Crystal & Symmetry & System & Method & Remark & Result & experimental value \\
\hline
Ba$_{4}$CaGd$_{3}$Y$_{4}$O$_{15}$ & Pm & - & r²SCAN & - & average volume per atom 16.5 Å³/atom & - \\
NiZrWN$_{4}$ & P4$_{1}$22 & - & r²SCAN & - & maximum local moment m$_{max}$ 1.46 Bohr magnetons; saturation magnetization 0.00 T; energy gain of the FM state over the most stable alternative spin configuration -19 meV per magnetic atom & - \\
FeBSe$_{3}$ & Pmma & spin-restricted & r2SCAN+rVV10 & - & mass density 6.14 g cm⁻³; E$_{coh}$ 3.88 eV/atom; electronic density of states at the Fermi level N(E$_{F}$) 0.631 per eV per atom & - \\
VMoCoAgZnSi & P$\bar{1}$ & - & r²SCAN & - & average volume per atom 13.4 Å³/atom & - \\
Ge$_{2}$IrO$_{6}$ & P2$_{1}$/c & - & r²SCAN & - & average volume per atom 9.8 Å³/atom & - \\
Nb$_{2}$W$_{6}$Mn & P$\bar{3}$m1 & (11$\bar{2}$0)-oriented surface & r²SCAN & - & surface energy 3.02 J/m2 & - \\
Mo$_{3}$Al$_{2}$C & P4$_{1}$32 & - & r²SCAN & - & E$_{f}$ -0.20 eV/atom & - \\
Ti4Mn & R-3c & double counting: fixed, bands: r2scan, kelvin: 600 & r2SCAN+DMFT at 600 K with a fixed double counting, paramagnetic & - & paramagnetic DMFT band gap 0.0 eV; DMFT mass renormalization 1.37; electronic specific heat coefficient γ per formula unit from dynamical mean-field theory 33.4 mJ/(mol K²); largest PM-state long-lived site magnetic moment along one axis calculated with DMFT 1.22 Bohr magnetons; largest DMFT instantaneous local moment m$_{inst}$ along the spin quantisation axis 2.43 Bohr magnetons & - \\
Rb$_{4}$SiCl$_{3}$ & I$\bar{4}$3m & - & r²SCAN & - & E$_{f}$ -1.68 eV/atom & - \\
Y2TiS5 & Pnma & no spin & r2SCAN+rVV10 & - & mass density 4.19 g cm⁻³; E$_{coh}$ 5.69 eV/atom & - \\
InPaO4 & P21212 & - & r²SCAN & - & mass density 8.15 g cm⁻³; energy above the convex hull of competing phases 55 meV per atom; E$_{coh}$ 6.32 eV/atom & - \\
MnFeO$_{3}$ & Cc & - & r2SCAN+U & - & mass density 5.17 g cm⁻³; energy above the convex hull of competing phases 33 meV per atom & MnFeO3 (bixbyite, Ia-3): density 4.945 g/cm³ \\
PdGa$_{2}$O$_{3}$ & P$\bar{1}$ & - & r²SCAN & the magnetic order is undecided & net spin moment 0.06 μ_B/atom & - \\
InWO & P$\bar{3}$ & - & r²SCAN & - & average volume per atom 16.9 Å³/atom & - \\
MgCrC$_{2}$O$_{6}$ & C2/m & - & HSE06+D3 & - & maximum local moment m$_{max}$ 2.45 Bohr magnetons; saturation magnetization 0.00 T; energy gain of the FM state over the most stable alternative spin configuration -5 meV per magnetic atom & - \\
Zn$_{3}$WO$_{6}$ & P6$_{3}$/mcm & - & r²SCAN & - & average volume per atom 10.8 Å³/atom & - \\